Calculated properties

With hybrid DFT (HSE06), we obtain for the iridium interstitial (Irᵢ) in gallium mononitride (charge +2, spin 1/2, about Cs symmetry, nucleus: Ga with 4 N at 1.89 to 2.12 Å and 1 Ir at 2.54 Å, 2.54 Å from the atom with the most spin) (remark: this charge is never the stable one; the isotropic part lacks core polarization) an isotropic hf interaction constant a of ⁶⁹Ga of -53.3 MHz and an anisotropic part (A∥ − a_iso)/2 of the ⁶⁹Ga hyperfine interaction of 1.55 MHz.